DFT results

BLYP predicts that B3 C1 Zr4 (Pm-3m) (remark: doubtful: it includes the strain energy of another functional's geometry) has a formation enthalpy of -0.5 eV per atom.
DFT-r2SCAN gives Cd1 O4 Sn1 Zn1 (Pmma) a formation enthalpy of -1.6 eV per atom.